Computed values

Hf$_3$SeS$_5$, 2D sheet by LDA (remark: doubtful: it includes the strain energy of another functional's geometry) -> alloy formation energy referenced to the corresponding HfS$_2$ and HfSe$_2$ sheets -1.903 meV per atom